Relaxed structures from a DFT study of these cases, among others:
- the reaction OH(surface) + HCl(g) → Cl(surface) + H2O(g) on hydroxylated α-Al2O3(1-102), with 4.1 terminal OH and 4.1 bridging OH per nm², after replacing 0.8 OH per nm² by Cl
- the reaction OH(surface) + 1/2 Cl2(g) → Cl(surface) + 1/2 O2(g) + 1/2 H2(g) on hydroxylated α-Al2O3(1-102), with 4.1 terminal OH and 4.1 bridging OH per nm², after replacing 0.8 OH per nm² by Cl
- the reaction OH(surface) + HCl(g) → Cl(surface) + H2O(g) on hydroxylated α-Al2O3(1-102), with 4.1 terminal OH and 4.1 bridging OH per nm², after replacing 2.5 OH per nm² by Cl
- the reaction OH(surface) + 1/2 Cl2(g) → Cl(surface) + 1/2 O2(g) + 1/2 H2(g) on hydroxylated α-Al2O3(1-102), with 4.1 terminal OH and 4.1 bridging OH per nm², after replacing 2.5 OH per nm² by Cl
- the removal of one surface atom as AlCl3(g) on hydroxylated α-Al2O3(1-102), with 4.1 terminal OH and 4.1 bridging OH per nm², after replacing 2.5 OH per nm² by Cl
- the reaction OH(surface) + HCl(g) → Cl(surface) + H2O(g) on hydroxylated α-Al2O3(1-102), with 4.1 terminal OH and 4.1 bridging OH per nm², after replacing 5.8 OH per nm² by Cl
- the reaction OH(surface) + 1/2 Cl2(g) → Cl(surface) + 1/2 O2(g) + 1/2 H2(g) on hydroxylated α-Al2O3(1-102), with 4.1 terminal OH and 4.1 bridging OH per nm², after replacing 5.8 OH per nm² by Cl
- the removal of one surface atom as AlCl3(g) on hydroxylated α-Al2O3(1-102), with 4.1 terminal OH and 4.1 bridging OH per nm², after replacing 5.8 OH per nm² by Cl

They can include metastable forms and reference structures, such as a clean host or a free molecule. Learned potentials proposed many of the starting structures, and made any amorphous part.

The surface at one coverage (Al60ClH19O99), relaxed in r2SCAN+rVV10 with the first 65 atoms held:
179
Lattice="10.7983 0 0 0.6738 11.2722 0 0 0 33" pbc="T T F"
H 9.309 0.597 2
H 5.128 2.852 2.002
H 0.938 5.106 2
H 7.551 7.364 2.001
H 3.372 9.616 2.002
O 9.184 0.006 2.743
O 5 2.26 2.744
O 0.815 4.515 2.743
O 7.428 6.771 2.744
O 3.245 9.024 2.744
H 6.199 1.309 3.363
H 2.016 3.564 3.362
H 8.631 5.818 3.363
H 4.444 8.073 3.362
H 11.059 10.328 3.363
O 6.59 0.655 4.027
O 2.406 2.909 4.026
O 9.019 5.164 4.027
O 4.834 7.418 4.027
O 0.65 9.673 4.026
O 1.939 0.255 4.116
O 8.552 2.51 4.116
O 4.368 4.764 4.116
O 10.981 7.018 4.116
O 6.796 9.273 4.116
Al 8.48 0.653 4.254
Al 4.296 2.907 4.255
Al 10.91 5.162 4.255
Al 6.725 7.416 4.255
Al 2.541 9.671 4.255
Al 1.013 1.689 4.575
Al 7.627 3.944 4.575
Al 3.443 6.198 4.575
Al 10.056 8.452 4.575
Al 5.872 10.707 4.576
O 10.252 0.896 5.113
O 4.387 1.123 5.067
O 6.068 3.15 5.114
O 0.202 3.378 5.067
O 1.883 5.405 5.114
O 6.816 5.633 5.067
O 8.497 7.659 5.114
O 2.631 7.887 5.067
O 4.312 9.914 5.114
O 9.245 10.141 5.067
Al 2.867 0.288 5.807
Al 9.481 2.543 5.807
Al 5.297 4.797 5.807
Al 1.112 7.052 5.807
Al 7.726 9.306 5.807
Al 6.195 1.466 5.877
Al 2.01 3.721 5.877
Al 8.624 5.976 5.878
Al 4.439 8.23 5.877
Al 11.053 10.484 5.877
O 7.992 1.322 6.22
O 1.82 1.793 6.235
O 3.807 3.576 6.22
O 8.433 4.047 6.235
O 10.421 5.831 6.22
O 4.249 6.301 6.235
O 6.236 8.085 6.22
O 10.862 8.556 6.235
O 2.051 10.34 6.22
O 6.678 10.811 6.236
O 10.097 2.155 7.539
O 5.911 4.408 7.537
O 1.725 6.66 7.54
O 8.341 8.917 7.537
O 4.155 11.172 7.537
O 5.493 1.722 7.557
O 1.307 3.976 7.56
O 7.922 6.231 7.557
O 3.735 8.484 7.558
O 10.351 10.74 7.558
Al 8.589 0.925 7.902
Al 1.107 2.06 7.931
Al 4.403 3.179 7.901
Al 7.72 4.314 7.93
Al 11.016 5.433 7.902
Al 3.534 6.568 7.931
Al 6.832 7.689 7.901
Al 10.149 8.823 7.931
Al 2.646 9.941 7.901
Al 5.965 11.078 7.93
O 7.099 0.095 8.629
O 1.231 0.348 8.61
O 2.912 2.349 8.634
O 7.847 2.603 8.613
O 9.527 4.602 8.63
O 3.66 4.856 8.611
O 5.341 6.857 8.629
O 10.275 7.111 8.612
O 1.157 9.11 8.63
O 6.089 9.366 8.609
Al 3.04 0.634 9.309
Al 6.357 1.771 9.341
Al 9.653 2.891 9.314
Al 2.17 4.027 9.344
Al 5.468 5.146 9.31
Al 8.783 6.281 9.339
Al 1.282 7.398 9.314
Al 4.599 8.535 9.34
Al 7.898 9.655 9.309
Al 11.213 10.79 9.341
O 4.849 0.542 9.703
O 9.452 0.976 9.685
O 0.663 2.8 9.714
O 5.266 3.228 9.682
O 7.277 5.05 9.703
O 1.08 5.482 9.693
O 3.09 7.302 9.708
O 7.693 7.739 9.682
O 9.706 9.56 9.704
O 3.509 9.99 9.682
O 2.326 0.898 11
O 6.956 1.379 11.021
O 8.949 3.161 11.012
O 2.768 3.64 11.028
O 4.753 5.413 11.003
O 9.379 5.884 11.018
O 0.571 7.665 11.009
O 5.194 8.141 11.019
O 7.182 9.925 11.002
O 1.011 10.392 11.02
Al 5.464 0.154 11.435
Al 8.751 1.233 11.368
Al 1.274 2.392 11.439
Al 4.572 3.482 11.362
Al 7.894 4.657 11.432
Al 0.373 5.74 11.373
Al 3.707 6.916 11.439
Al 6.987 8.001 11.36
Al 10.318 9.173 11.437
Al 2.805 10.246 11.362
O 4.693 1.798 12.123
O 7.116 6.314 12.12
O 2.935 8.562 12.127
O 9.549 10.819 12.128
O 10.554 1.573 12.179
O 6.375 3.828 12.169
O 0.516 4.066 12.173
O 2.18 6.079 12.202
O 8.793 8.342 12.17
O 4.617 10.589 12.174
Al 3.137 0.997 12.663
Al 9.744 3.263 12.69
Al 5.562 5.515 12.664
Al 1.379 7.779 12.668
Al 7.989 10.027 12.667
Al 6.463 2.044 12.991
Al 2.301 4.27 12.958
Al 8.858 6.562 12.977
Al 4.705 8.807 12.992
Al 11.318 11.062 12.997
O 6.391 0.189 13.123
O 2.211 2.428 13.102
O 8.814 4.704 13.121
O 4.636 6.949 13.121
O 11.249 9.208 13.125
O 8.351 2.045 13.222
O 4.175 4.289 13.203
O 10.745 6.582 13.198
O 6.593 8.809 13.213
O 2.411 11.056 13.212
H 8.741 1.39 13.89
H 4.568 3.641 13.881
H 11.043 5.981 13.924
H 6.981 8.157 13.882
H 2.801 10.404 13.88
O 9.926 0.439 14.494
O 5.747 2.706 14.487
O 8.169 7.206 14.493
O 3.993 9.452 14.496
Cl 1.614 4.867 15.005
H 5.624 2.152 15.258
H 8.068 6.634 15.254
H 3.882 8.88 15.256
H 10.53 11.173 15.282

The surface at one coverage (Al60ClH19O99), relaxed in r2SCAN+rVV10 with the first 65 atoms held:
179
Lattice="10.7983 0 0 0.6738 11.2722 0 0 0 33" pbc="T T F"
H 9.309 0.597 2
H 5.128 2.852 2.002
H 0.938 5.106 2
H 7.551 7.364 2.001
H 3.372 9.616 2.002
O 9.184 0.006 2.743
O 5 2.26 2.744
O 0.815 4.515 2.743
O 7.428 6.771 2.744
O 3.245 9.024 2.744
H 6.199 1.309 3.363
H 2.016 3.564 3.362
H 8.631 5.818 3.363
H 4.444 8.073 3.362
H 11.059 10.328 3.363
O 6.59 0.655 4.027
O 2.406 2.909 4.026
O 9.019 5.164 4.027
O 4.834 7.418 4.027
O 0.65 9.673 4.026
O 1.939 0.255 4.116
O 8.552 2.51 4.116
O 4.368 4.764 4.116
O 10.981 7.018 4.116
O 6.796 9.273 4.116
Al 8.48 0.653 4.254
Al 4.296 2.907 4.255
Al 10.91 5.162 4.255
Al 6.725 7.416 4.255
Al 2.541 9.671 4.255
Al 1.013 1.689 4.575
Al 7.627 3.944 4.575
Al 3.443 6.198 4.575
Al 10.056 8.452 4.575
Al 5.872 10.707 4.576
O 10.252 0.896 5.113
O 4.387 1.123 5.067
O 6.068 3.15 5.114
O 0.202 3.378 5.067
O 1.883 5.405 5.114
O 6.816 5.633 5.067
O 8.497 7.659 5.114
O 2.631 7.887 5.067
O 4.312 9.914 5.114
O 9.245 10.141 5.067
Al 2.867 0.288 5.807
Al 9.481 2.543 5.807
Al 5.297 4.797 5.807
Al 1.112 7.052 5.807
Al 7.726 9.306 5.807
Al 6.195 1.466 5.877
Al 2.01 3.721 5.877
Al 8.624 5.976 5.878
Al 4.439 8.23 5.877
Al 11.053 10.484 5.877
O 7.992 1.322 6.22
O 1.82 1.793 6.235
O 3.807 3.576 6.22
O 8.433 4.047 6.235
O 10.421 5.831 6.22
O 4.249 6.301 6.235
O 6.236 8.085 6.22
O 10.862 8.556 6.235
O 2.051 10.34 6.22
O 6.678 10.811 6.236
O 10.096 2.153 7.537
O 5.912 4.41 7.536
O 1.725 6.665 7.537
O 8.343 8.914 7.543
O 4.154 11.17 7.539
O 5.491 1.722 7.556
O 1.308 3.974 7.557
O 7.92 6.235 7.561
O 3.733 8.485 7.558
O 10.351 10.737 7.558
Al 8.587 0.92 7.899
Al 1.106 2.056 7.929
Al 4.403 3.177 7.899
Al 7.719 4.311 7.925
Al 11.024 5.439 7.902
Al 3.528 6.571 7.93
Al 6.826 7.696 7.908
Al 10.155 8.825 7.934
Al 2.646 9.944 7.902
Al 5.964 11.072 7.932
O 7.099 0.094 8.621
O 1.229 0.348 8.611
O 2.912 2.347 8.631
O 7.845 2.604 8.608
O 9.526 4.605 8.624
O 3.66 4.857 8.608
O 5.337 6.857 8.625
O 10.281 7.114 8.619
O 1.161 9.112 8.633
O 6.087 9.361 8.606
Al 3.035 0.631 9.317
Al 6.352 1.768 9.333
Al 9.653 2.888 9.301
Al 2.174 4.02 9.333
Al 5.459 5.151 9.305
Al 8.78 6.29 9.319
Al 1.284 7.414 9.336
Al 4.593 8.535 9.337
Al 7.912 9.652 9.314
Al 11.213 10.785 9.349
O 4.846 0.542 9.702
O 9.446 0.972 9.684
O 0.659 2.8 9.707
O 5.266 3.231 9.677
O 7.274 5.05 9.704
O 1.097 5.482 9.674
O 3.087 7.309 9.714
O 7.691 7.735 9.709
O 9.722 9.55 9.714
O 3.506 9.992 9.691
O 2.317 0.907 11.004
O 6.948 1.393 11.015
O 8.934 3.158 10.994
O 2.764 3.629 11.021
O 4.759 5.416 11.002
O 9.43 5.874 10.977
O 5.176 8.138 11.006
O 7.215 9.955 10.969
O 1.014 10.397 11.026
O 0.616 7.658 11.064
Al 5.47 0.151 11.432
Al 8.73 1.21 11.361
Al 1.268 2.399 11.433
Al 4.563 3.487 11.354
Al 7.844 4.592 11.4
Al 0.475 5.759 11.358
Al 6.959 8.042 11.413
Al 2.808 10.229 11.384
Al 3.687 6.931 11.457
Al 10.361 9.161 11.462
O 4.689 1.811 12.117
O 7.151 6.305 12.148
O 9.522 10.812 12.145
O 10.539 1.581 12.168
O 6.364 3.822 12.17
O 0.507 4.065 12.151
O 2.184 6.045 12.188
O 8.848 8.294 12.195
O 2.962 8.584 12.204
O 4.602 10.611 12.186
Al 8.956 6.504 12.634
Al 3.139 1.014 12.651
Al 9.738 3.264 12.652
Al 5.561 5.519 12.661
Al 7.932 9.997 12.698
Al 1.427 7.791 12.904
Al 6.451 2.04 12.99
Al 2.301 4.279 12.961
Al 4.838 8.797 12.955
Al 11.273 11.08 12.991
O 6.381 0.208 13.121
O 2.205 2.439 13.122
O 8.81 4.721 13.089
O 4.638 6.94 13.114
O 6.618 8.814 13.091
O 11.226 9.243 13.141
O 8.343 2.066 13.216
O 4.18 4.289 13.207
O 10.699 6.553 13.236
O 2.373 11.102 13.208
H 8.736 1.416 13.886
H 4.576 3.634 13.872
H 10.962 5.87 13.889
H 2.67 10.513 13.935
O 9.934 0.487 14.506
O 5.744 2.702 14.494
O 1.689 4.886 14.553
O 1.992 7.404 14.649
H 2.048 6.402 14.789
H 2.821 7.844 14.932
Cl 4.189 9.458 15.041
H 5.62 2.122 15.245
H 1.662 4.263 15.282
H 10.489 11.189 15.265

The surface at one coverage (Al60ClH19O99), relaxed in r2SCAN+rVV10 with the first 65 atoms held:
179
Lattice="10.7983 0 0 0.6738 11.2722 0 0 0 33" pbc="T T F"
H 9.309 0.597 2
H 5.128 2.852 2.002
H 0.938 5.106 2
H 7.551 7.364 2.001
H 3.372 9.616 2.002
O 9.184 0.006 2.743
O 5 2.26 2.744
O 0.815 4.515 2.743
O 7.428 6.771 2.744
O 3.245 9.024 2.744
H 6.199 1.309 3.363
H 2.016 3.564 3.362
H 8.631 5.818 3.363
H 4.444 8.073 3.362
H 11.059 10.328 3.363
O 6.59 0.655 4.027
O 2.406 2.909 4.026
O 9.019 5.164 4.027
O 4.834 7.418 4.027
O 0.65 9.673 4.026
O 1.939 0.255 4.116
O 8.552 2.51 4.116
O 4.368 4.764 4.116
O 10.981 7.018 4.116
O 6.796 9.273 4.116
Al 8.48 0.653 4.254
Al 4.296 2.907 4.255
Al 10.91 5.162 4.255
Al 6.725 7.416 4.255
Al 2.541 9.671 4.255
Al 1.013 1.689 4.575
Al 7.627 3.944 4.575
Al 3.443 6.198 4.575
Al 10.056 8.452 4.575
Al 5.872 10.707 4.576
O 10.252 0.896 5.113
O 4.387 1.123 5.067
O 6.068 3.15 5.114
O 0.202 3.378 5.067
O 1.883 5.405 5.114
O 6.816 5.633 5.067
O 8.497 7.659 5.114
O 2.631 7.887 5.067
O 4.312 9.914 5.114
O 9.245 10.141 5.067
Al 2.867 0.288 5.807
Al 9.481 2.543 5.807
Al 5.297 4.797 5.807
Al 1.112 7.052 5.807
Al 7.726 9.306 5.807
Al 6.195 1.466 5.877
Al 2.01 3.721 5.877
Al 8.624 5.976 5.878
Al 4.439 8.23 5.877
Al 11.053 10.484 5.877
O 7.992 1.322 6.22
O 1.82 1.793 6.235
O 3.807 3.576 6.22
O 8.433 4.047 6.235
O 10.421 5.831 6.22
O 4.249 6.301 6.235
O 6.236 8.085 6.22
O 10.862 8.556 6.235
O 2.051 10.34 6.22
O 6.678 10.811 6.236
O 10.099 2.152 7.537
O 5.912 4.411 7.531
O 1.727 6.66 7.543
O 8.338 8.92 7.54
O 4.155 11.168 7.541
O 5.491 1.716 7.555
O 1.306 3.978 7.561
O 7.919 6.233 7.557
O 3.736 8.485 7.56
O 10.351 10.739 7.558
Al 8.589 0.921 7.9
Al 1.106 2.053 7.928
Al 4.405 3.176 7.897
Al 7.72 4.315 7.929
Al 11.01 5.44 7.908
Al 3.537 6.575 7.93
Al 6.838 7.699 7.905
Al 10.144 8.823 7.932
Al 2.644 9.939 7.902
Al 5.966 11.071 7.931
O 7.099 0.091 8.634
O 1.232 0.347 8.616
O 2.912 2.347 8.63
O 7.847 2.6 8.606
O 9.524 4.598 8.619
O 3.663 4.859 8.607
O 5.343 6.865 8.63
O 10.272 7.11 8.607
O 1.158 9.113 8.628
O 6.089 9.368 8.621
Al 3.044 0.63 9.311
Al 6.36 1.759 9.331
Al 9.644 2.894 9.308
Al 2.161 4.038 9.317
Al 5.475 5.157 9.296
Al 8.777 6.285 9.334
Al 1.286 7.398 9.318
Al 7.893 9.656 9.348
Al 11.21 10.783 9.345
Al 4.606 8.534 9.353
O 4.848 0.535 9.713
O 9.451 0.978 9.685
O 0.661 2.797 9.71
O 5.282 3.224 9.655
O 7.271 5.051 9.702
O 1.078 5.482 9.713
O 3.099 7.305 9.715
O 7.691 7.742 9.689
O 9.707 9.563 9.71
O 3.507 9.988 9.696
O 2.32 0.903 11.008
O 6.947 1.389 11.014
O 8.941 3.163 11.006
O 2.81 3.619 10.983
O 4.764 5.402 10.999
O 9.368 5.865 10.989
O 0.606 7.697 10.98
O 5.196 8.15 11.04
O 1.01 10.418 11.03
O 7.203 9.919 11.052
Al 4.639 3.471 11.32
Al 5.492 0.127 11.45
Al 8.725 1.23 11.355
Al 1.232 2.349 11.411
Al 7.9 4.696 11.444
Al 11.136 5.786 11.425
Al 3.71 6.914 11.441
Al 7.034 8.016 11.402
Al 10.292 9.148 11.444
Al 2.797 10.229 11.372
O 4.682 1.815 12.11
O 9.546 10.847 12.144
O 10.541 1.585 12.184
O 6.363 3.828 12.175
O 0.547 4.052 12.164
O 2.236 6.038 12.2
O 7.126 6.313 12.161
O 8.79 8.319 12.171
O 2.921 8.558 12.187
O 4.591 10.589 12.202
Al 3.142 1.018 12.655
Al 9.744 3.278 12.657
Al 2.375 4.252 12.659
Al 5.572 5.521 12.665
Al 1.31 7.737 12.719
Al 8.026 10.034 12.882
Al 11.289 11.052 12.935
Al 6.437 2.047 12.997
Al 9.007 6.561 13.018
Al 4.698 8.779 12.953
O 6.349 0.222 13.117
O 2.212 2.472 13.107
O 8.822 4.696 13.121
O 10.802 6.552 13.111
O 4.631 6.936 13.116
O 11.236 9.22 13.112
O 8.335 2.063 13.226
O 4.14 4.315 13.234
O 6.551 8.79 13.217
O 2.369 11.119 13.22
H 8.694 1.42 13.89
H 4.524 3.635 13.882
H 6.855 8.154 13.906
H 2.671 10.498 13.929
O 9.902 0.284 14.529
O 5.715 2.708 14.495
O 8.332 7.202 14.566
O 8.667 9.768 14.618
H 8.773 8.789 14.794
H 9.502 10.284 14.786
Cl 4.006 9.372 15.012
H 5.603 2.125 15.247
H 10.476 0.524 15.258
H 8.304 6.605 15.316

The surface at one coverage (Al60Cl3H17O97), relaxed in r2SCAN+rVV10 with the first 65 atoms held:
177
Lattice="10.7983 0 0 0.6738 11.2722 0 0 0 33" pbc="T T F"
H 9.309 0.597 2
H 5.128 2.852 2.002
H 0.938 5.106 2
H 7.551 7.364 2.001
H 3.372 9.616 2.002
O 9.184 0.006 2.743
O 5 2.26 2.744
O 0.815 4.515 2.743
O 7.428 6.771 2.744
O 3.245 9.024 2.744
H 6.199 1.309 3.363
H 2.016 3.564 3.362
H 8.631 5.818 3.363
H 4.444 8.073 3.362
H 11.059 10.328 3.363
O 6.59 0.655 4.027
O 2.406 2.909 4.026
O 9.019 5.164 4.027
O 4.834 7.418 4.027
O 0.65 9.673 4.026
O 1.939 0.255 4.116
O 8.552 2.51 4.116
O 4.368 4.764 4.116
O 10.981 7.018 4.116
O 6.796 9.273 4.116
Al 8.48 0.653 4.254
Al 4.296 2.907 4.255
Al 10.91 5.162 4.255
Al 6.725 7.416 4.255
Al 2.541 9.671 4.255
Al 1.013 1.689 4.575
Al 7.627 3.944 4.575
Al 3.443 6.198 4.575
Al 10.056 8.452 4.575
Al 5.872 10.707 4.576
O 10.252 0.896 5.113
O 4.387 1.123 5.067
O 6.068 3.15 5.114
O 0.202 3.378 5.067
O 1.883 5.405 5.114
O 6.816 5.633 5.067
O 8.497 7.659 5.114
O 2.631 7.887 5.067
O 4.312 9.914 5.114
O 9.245 10.141 5.067
Al 2.867 0.288 5.807
Al 9.481 2.543 5.807
Al 5.297 4.797 5.807
Al 1.112 7.052 5.807
Al 7.726 9.306 5.807
Al 6.195 1.466 5.877
Al 2.01 3.721 5.877
Al 8.624 5.976 5.878
Al 4.439 8.23 5.877
Al 11.053 10.484 5.877
O 7.992 1.322 6.22
O 1.82 1.793 6.235
O 3.807 3.576 6.22
O 8.433 4.047 6.235
O 10.421 5.831 6.22
O 4.249 6.301 6.235
O 6.236 8.085 6.22
O 10.862 8.556 6.235
O 2.051 10.34 6.22
O 6.678 10.811 6.236
O 10.096 2.153 7.54
O 5.913 4.41 7.537
O 1.725 6.661 7.538
O 8.341 8.916 7.54
O 4.156 11.173 7.535
O 5.493 1.723 7.556
O 1.306 3.975 7.559
O 7.922 6.231 7.559
O 3.736 8.485 7.556
O 10.349 10.738 7.56
Al 8.587 0.924 7.902
Al 1.106 2.059 7.93
Al 4.404 3.18 7.901
Al 7.721 4.314 7.931
Al 11.015 5.432 7.902
Al 3.535 6.568 7.93
Al 6.832 7.689 7.902
Al 10.149 8.822 7.931
Al 2.646 9.942 7.901
Al 5.965 11.078 7.93
O 7.099 0.093 8.628
O 1.23 0.348 8.608
O 2.912 2.35 8.63
O 7.847 2.603 8.612
O 9.526 4.602 8.633
O 3.661 4.857 8.61
O 5.342 6.857 8.627
O 10.274 7.111 8.611
O 1.155 9.111 8.632
O 6.091 9.366 8.611
Al 3.04 0.636 9.306
Al 6.355 1.772 9.338
Al 9.653 2.888 9.314
Al 2.171 4.026 9.342
Al 5.469 5.148 9.31
Al 8.782 6.283 9.341
Al 1.283 7.397 9.31
Al 4.599 8.535 9.336
Al 7.897 9.655 9.315
Al 11.212 10.79 9.342
O 4.849 0.541 9.7
O 9.45 0.973 9.691
O 0.663 2.797 9.714
O 5.266 3.231 9.679
O 7.277 5.053 9.709
O 1.079 5.48 9.688
O 3.091 7.301 9.702
O 7.694 7.739 9.691
O 9.704 9.56 9.715
O 3.508 9.991 9.677
O 2.325 0.902 10.995
O 6.954 1.375 11.012
O 8.952 3.154 11.01
O 2.769 3.642 11.022
O 4.762 5.419 11.005
O 9.379 5.892 11.021
O 0.571 7.661 11.002
O 5.196 8.142 11.012
O 7.193 9.925 11.013
O 1.009 10.402 11.022
Al 5.466 0.154 11.431
Al 8.744 1.234 11.373
Al 1.278 2.395 11.44
Al 4.569 3.493 11.361
Al 7.889 4.646 11.433
Al 0.38 5.737 11.368
Al 3.713 6.914 11.432
Al 6.983 8.006 11.37
Al 10.317 9.161 11.441
Al 2.809 10.253 11.356
O 4.691 1.804 12.116
O 2.935 8.565 12.111
O 10.55 1.571 12.203
O 6.367 3.833 12.162
O 0.519 4.062 12.163
O 2.185 6.079 12.192
O 7.123 6.326 12.158
O 8.786 8.341 12.198
O 4.614 10.594 12.162
O 9.558 10.829 12.166
Al 3.138 0.999 12.664
Al 9.753 3.264 12.687
Al 5.56 5.519 12.685
Al 1.387 7.77 12.663
Al 7.99 10.039 12.69
Al 6.428 2.055 12.991
Al 2.3 4.273 12.97
Al 8.879 6.538 12.955
Al 4.673 8.815 12.986
Al 11.341 11.037 12.973
O 6.385 0.201 13.119
O 2.211 2.429 13.098
O 8.817 4.695 13.097
O 4.629 6.959 13.114
O 11.253 9.194 13.099
O 8.316 2.072 13.202
O 4.171 4.296 13.205
O 10.752 6.572 13.186
O 6.557 8.842 13.203
O 2.415 11.053 13.198
H 8.617 1.469 13.929
H 4.563 3.653 13.893
H 11.044 5.985 13.93
H 6.858 8.239 13.93
H 2.805 10.408 13.884
O 5.713 2.718 14.476
O 3.959 9.467 14.479
Cl 9.949 0.341 14.997
Cl 1.599 4.87 14.993
Cl 8.189 7.11 14.991
H 5.705 2.271 15.321
H 3.872 8.949 15.279

The surface at one coverage (Al60Cl3H17O97), relaxed in r2SCAN+rVV10 with the first 65 atoms held:
177
Lattice="10.7983 0 0 0.6738 11.2722 0 0 0 33" pbc="T T F"
H 9.309 0.597 2
H 5.128 2.852 2.002
H 0.938 5.106 2
H 7.551 7.364 2.001
H 3.372 9.616 2.002
O 9.184 0.006 2.743
O 5 2.26 2.744
O 0.815 4.515 2.743
O 7.428 6.771 2.744
O 3.245 9.024 2.744
H 6.199 1.309 3.363
H 2.016 3.564 3.362
H 8.631 5.818 3.363
H 4.444 8.073 3.362
H 11.059 10.328 3.363
O 6.59 0.655 4.027
O 2.406 2.909 4.026
O 9.019 5.164 4.027
O 4.834 7.418 4.027
O 0.65 9.673 4.026
O 1.939 0.255 4.116
O 8.552 2.51 4.116
O 4.368 4.764 4.116
O 10.981 7.018 4.116
O 6.796 9.273 4.116
Al 8.48 0.653 4.254
Al 4.296 2.907 4.255
Al 10.91 5.162 4.255
Al 6.725 7.416 4.255
Al 2.541 9.671 4.255
Al 1.013 1.689 4.575
Al 7.627 3.944 4.575
Al 3.443 6.198 4.575
Al 10.056 8.452 4.575
Al 5.872 10.707 4.576
O 10.252 0.896 5.113
O 4.387 1.123 5.067
O 6.068 3.15 5.114
O 0.202 3.378 5.067
O 1.883 5.405 5.114
O 6.816 5.633 5.067
O 8.497 7.659 5.114
O 2.631 7.887 5.067
O 4.312 9.914 5.114
O 9.245 10.141 5.067
Al 2.867 0.288 5.807
Al 9.481 2.543 5.807
Al 5.297 4.797 5.807
Al 1.112 7.052 5.807
Al 7.726 9.306 5.807
Al 6.195 1.466 5.877
Al 2.01 3.721 5.877
Al 8.624 5.976 5.878
Al 4.439 8.23 5.877
Al 11.053 10.484 5.877
O 7.992 1.322 6.22
O 1.82 1.793 6.235
O 3.807 3.576 6.22
O 8.433 4.047 6.235
O 10.421 5.831 6.22
O 4.249 6.301 6.235
O 6.236 8.085 6.22
O 10.862 8.556 6.235
O 2.051 10.34 6.22
O 6.678 10.811 6.236
O 10.091 2.152 7.543
O 5.917 4.406 7.539
O 1.728 6.663 7.531
O 8.342 8.915 7.541
O 4.155 11.175 7.539
O 5.493 1.722 7.559
O 1.305 3.97 7.556
O 7.92 6.23 7.563
O 3.734 8.488 7.555
O 10.349 10.741 7.561
Al 8.589 0.928 7.906
Al 1.098 2.058 7.929
Al 4.406 3.177 7.9
Al 7.725 4.306 7.931
Al 11.016 5.429 7.898
Al 3.535 6.565 7.929
Al 6.829 7.694 7.907
Al 10.151 8.827 7.93
Al 2.646 9.949 7.902
Al 5.966 11.079 7.931
O 7.098 0.097 8.627
O 1.228 0.351 8.612
O 2.912 2.349 8.633
O 7.847 2.603 8.625
O 9.526 4.599 8.635
O 3.663 4.852 8.607
O 5.341 6.852 8.617
O 10.277 7.112 8.605
O 1.158 9.117 8.628
O 6.088 9.366 8.602
Al 3.035 0.637 9.318
Al 6.356 1.767 9.348
Al 9.648 2.888 9.344
Al 2.176 4.013 9.333
Al 5.471 5.148 9.307
Al 8.773 6.291 9.323
Al 1.287 7.407 9.296
Al 4.594 8.539 9.322
Al 7.904 9.653 9.314
Al 11.211 10.794 9.348
O 4.845 0.544 9.713
O 9.447 0.974 9.704
O 0.659 2.796 9.715
O 5.265 3.229 9.686
O 7.282 5.041 9.719
O 1.097 5.477 9.659
O 3.086 7.306 9.698
O 7.69 7.739 9.707
O 9.713 9.558 9.712
O 3.507 9.996 9.684
O 2.32 0.91 11.007
O 6.95 1.401 11.031
O 2.76 3.648 11.023
O 4.763 5.415 11
O 9.43 5.888 10.98
O 0.582 7.661 10.998
O 5.176 8.133 10.98
O 7.222 9.948 10.975
O 1.015 10.397 11.028
O 8.966 3.149 11.06
Al 0.444 5.723 11.322
Al 5.465 0.125 11.434
Al 8.756 1.246 11.405
Al 1.239 2.389 11.45
Al 4.553 3.499 11.355
Al 7.873 4.577 11.431
Al 3.725 6.945 11.433
Al 6.941 8.047 11.416
Al 10.318 9.169 11.44
Al 2.831 10.243 11.379
O 4.685 1.83 12.148
O 0.51 4.078 12.143
O 7.145 6.323 12.139
O 10.535 1.541 12.213
O 6.346 3.828 12.197
O 2.179 6.095 12.169
O 8.842 8.301 12.206
O 2.957 8.576 12.162
O 4.598 10.609 12.189
O 9.533 10.811 12.188
Al 3.134 1.016 12.672
Al 5.575 5.533 12.661
Al 8.959 6.516 12.651
Al 1.398 7.783 12.659
Al 7.924 9.989 12.727
Al 6.426 2.021 12.947
Al 9.777 3.283 12.889
Al 2.268 4.292 12.932
Al 11.314 11.031 12.941
Al 4.817 8.792 13.035
O 6.364 0.198 13.102
O 2.196 2.443 13.107
O 8.783 4.766 13.086
O 4.634 6.943 13.098
O 6.6 8.815 13.101
O 11.257 9.194 13.1
O 8.285 2.065 13.221
O 4.128 4.339 13.203
O 10.744 6.588 13.232
O 2.381 11.087 13.202
H 4.437 3.724 13.919
H 11.083 5.932 13.89
H 2.681 10.487 13.935
H 8.516 1.465 13.964
O 1.545 4.812 14.517
O 10.424 3.16 14.632
H 0.457 3.726 14.776
Cl 9.96 0.217 15.043
H 10.559 2.252 14.973
Cl 5.737 2.616 14.993
Cl 3.991 9.363 15.016
H 2.102 5.078 15.252
